Simulation summary

1. (001) RhPt$_2$Bi$_4$ surface [C2/m, #12], slab thickness = 18.2 Å: HSE06 electronic density of states near the Fermi level (within about 0.2 eV) 0.406 states/eV per atom